Simulation summary

WC predicts that Zn₄CdHgS₆ in Pm (remark: doubtful: it includes the strain energy of another functional's geometry) has an enthalpy of mixing ΔH_mix from the Pm end members Cd₅HgS₆ and Zn₅HgS₆ of 6.937 meV/atom.